Simulation summary

- Ti3TaSn2B4 (space group P-6m2): DFT (PBE) V/N 13 A^3/atom
- Cs2GaH4I (space group P2_1/m): DFT (r2SCAN) magnetic moment 0.0 Bohr magnetons per atom
- N2S6O4 (space group P1): PBE+D3 V/N 19 A^3/atom
- beta-LiRhO2: DFT (r2SCAN) V/N 10 A^3/atom